Computed values

the vapor-phase ligand metathesis of PtHCl(CO)2 with AlH3 giving PtH2(CO)2 and AlH2Cl was studied in ωB97X-D3(BJ), where its newly formed Pt–H bond distance in product 1 equals 1.60 Å, its Mayer bond order of the new Pt-H bond in the first product equals 0.85, its net atomic charge of Pt in the first product by Hirshfeld partitioning equals 0.11 e, its interatomic distance R(Al-Cl) of the newly created bond in the second product equals 2.10 Å, its Mayer bond order of the new Al-Cl bond in the second product equals 1.18 and its Hirshfeld atomic charge of Al in the second reaction product equals 0.52 e.